With GLLB-SC, we obtain for Al2O4Zn spinel ((111) in-plane biaxial strain of +3.6%, no out-of-plane cell relaxation) a computed band gap of 5.83 eV.

With HSE06@PBE, we obtain for GeSi5 in P-3m1, trigonal (uniaxial strain ∥ [0001]: +2%) a computed band gap of 0.84 eV.

Calculations on Ag3Ga2Te6Tl in I-4, tetragonal with GGA-PBEsol yield a computed band gap of 0.00 eV.

With HSE06 hybrid DFT, we obtain for C19Cr2Fe3O19Sb2 in P-1, triclinic (uniaxial strain ∥ [010]: -3%) a computed band gap of 2.80 eV.

With r²SCANh, we obtain for Ag2F2SeSr2Te in Cm, monoclinic a computed band gap of 2.16 eV.

With r²SCAN-L, we obtain for C4H7BrINTe2 in Cc, monoclinic (uniaxial strain ∥ [001]: +2%) a computed band gap of 2.01 eV.

With evGW0@r²SCAN, we obtain for He in Fm-3m, cubic (under an applied pressure of 4 GPa) a computed band gap of 28.02 eV.

With revPBE0, we obtain for chalcopyrite ZnSiP2 in I-42d (-1.6% biaxial strain in the (110) plane) a computed band gap of 2.52 eV. In the lab, unstrained ZnSiP2 (I-42d) shows a band gap of 2.13 eV (77 K, pseudodirect, possibly indirect or defect-related; E perpendicular to c, absorption).

With DFT-LDA, we obtain for H4K2Ni in I4/mmm, tetragonal a computed band gap of 0.00 eV.

With HSE03, we obtain for AgBC4P4 in P-43m, cubic a computed band gap of 3.81 eV.

With r²SCAN+rVV10, we obtain for CTa3 in Cmcm, orthorhombic a computed band gap of 0.00 eV.

With evGW@r²SCAN, we obtain for Br5In2K3 in I4/mmm, tetragonal a computed band gap of 3.60 eV.